{"formula": "WGe2", "sg": "P6222", "xc": "r2SCAN meta-GGA", "lowest q = 0 optical phonon frequency ν_opt (minus sign if imaginary) [1/cm]": 112.3}
{"formula": "Pd2Mg3", "sg": "P-3m1", "xc": "SG4", "lowest q = 0 optical phonon frequency ν_opt (minus sign if imaginary) [1/cm]": 116.4}